Computed values

| compound | case | functional | hole mass (harmonic mean over directions) [m_e] |
|---|---|---|---|
| Bi₂Sb₄Se₆Te₃ | 2D slab, biaxial strain ε∥ = +1.2% | PBE+D3(BJ) | 0.895 |